Simulation summary

La2Ga2Pb3 (space group C2/m); r2SCAN meta-GGA; net magnetization 0.00 μ_B/atom
W2P3 (space group C2/m); r2SCAN meta-GGA; net magnetization 0.00 μ_B/atom
rhombohedral MgLi4 (space group R-3m); r2SCAN meta-GGA; net magnetization 0.00 μ_B/atom
hexagonal AlMn3Mg2 (space group P63/mmc); r2SCAN meta-GGA; net magnetization 0.00 μ_B/atom
orthorhombic W2Ta (space group Fmmm); r2SCAN meta-GGA; net magnetization 0.00 μ_B/atom
hexagonal GaCu4Ca (space group P-6m2); r2SCAN meta-GGA; net magnetization 0.00 μ_B/atom
NaSr2Au4 (space group P-1); r2SCAN meta-GGA; net magnetization 0.00 μ_B/atom
trigonal BiMg3Sb (space group P3m1); HSE06 hybrid DFT; net magnetization 0.00 μ_B/atom
monoclinic Pd3MnO6 (space group P2/m); r2SCAN+U (remark: the magnetic order is undecided); net magnetization 0.31 μ_B/atom
monoclinic V2Ni2O7 (space group P21/c); r2SCAN+U (remark: the magnetic order is undecided); net magnetization 0.00 μ_B/atom
trigonal Rh12U2Si7 (space group P-3); r2SCAN meta-GGA (remark: the magnetic order is undecided); net magnetization 0.20 μ_B/atom
NiRhB (space group Pnma); r2SCAN meta-GGA; net magnetization 0.00 μ_B/atom
tetragonal SnTl2Te5 (space group I4/mcm); r2SCAN+rVV10; net magnetization 0.00 μ_B/atom
rhombohedral SnCrSe3 (space group R-3); r2SCAN+rVV10 (remark: the magnetic order is undecided); net magnetization 0.60 μ_B/atom
rhombohedral ThCaN2 (space group R-3m); r2SCANh; net magnetization 0.00 μ_B/atom
tetragonal Al8Cu4Lu (space group I4/mmm); r2SCAN meta-GGA; net magnetization 0.00 μ_B/atom
rhombohedral Ac2S3 (space group R-3c); r2SCAN meta-GGA; net magnetization 0.00 μ_B/atom
orthorhombic AlYN2 (space group Pmc21); HSE06 hybrid DFT; net magnetization 0.00 μ_B/atom
rhombohedral CaHfB2O6 (space group R-3); r2SCAN meta-GGA; net magnetization 0.00 μ_B/atom
orthorhombic PdBa2Si3 (space group Fmmm); r2SCAN meta-GGA; net magnetization 0.00 μ_B/atom
Tl2BaO2 (space group R-3m); r2SCAN+rVV10; net magnetization 0.00 μ_B/atom
monoclinic Pb3As2O8 (space group C2/c); HSE06 hybrid DFT; net magnetization 0.00 μ_B/atom
tetragonal ZnRh5Sc2B2 (space group P4/mbm); r2SCAN+rVV10; net magnetization 0.00 μ_B/atom
Zr4Ga5 (space group I4/mmm); r2SCAN meta-GGA; net magnetization 0.00 μ_B/atom
hexagonal Fe3MnTi2 (space group P63/mmc); r2SCAN meta-GGA; net magnetization 1.16 μ_B/atom
orthorhombic Ag2GeTe2Se (space group Cmc21); r2SCAN+rVV10; net magnetization 0.00 μ_B/atom
orthorhombic MnLi5F8 (space group Cmmm); r2SCAN+U (remark: the magnetic order is undecided); net magnetization 0.29 μ_B/atom
orthorhombic Sc2OSe2 (space group Pnma); r2SCAN meta-GGA; net magnetization 0.00 μ_B/atom
tetragonal Ni2Li2N (space group P4/mmm); r2SCAN meta-GGA (remark: the magnetic order is undecided); net magnetization 0.00 μ_B/atom
monoclinic LaCO (space group C2/m); r2SCANh; net magnetization 0.00 μ_B/atom
monoclinic Pt6Si5 (space group P21/m); r2SCAN meta-GGA; net magnetization 0.00 μ_B/atom
tetragonal BeZn3S4 (space group I-42m); r2SCAN+rVV10; net magnetization 0.00 μ_B/atom